hexagonal GaN, In–Be defect pair (In(Ga)–Be(Ga)), charge 0, spin 1/2, about C1 symmetry, nucleus: Ga with 4 N at 1.91 to 1.94 Å, 1.94 Å from the atom with the most spin
functional: r²SCAN on HSE06 geometries
C_Q(⁶⁹Ga): 12.0 MHz
integrated spin magnetization in the atom's Voronoi volume: -0.006 electrons

beta-Ga2O3 (C2/m), Be on Ga's site next to S on O's site, charge 0, spin 1/2, on the Ga site with 4 O at a mean 1.84 Å and the O site with 3 Ga at a mean 1.91 Å, about Cs symmetry, nucleus: Ga with 5 O at 1.93 to 2.11 Å and 1 S at 2.32 Å, 2.32 Å from the atom with the most spin, mean of 2 alike
functional: r²SCAN on HSE06 geometries
remark: this charge is never the stable one
C_Q(⁶⁹Ga): -8.53 MHz
integrated spin magnetization in the atom's Voronoi volume: -0.004 electrons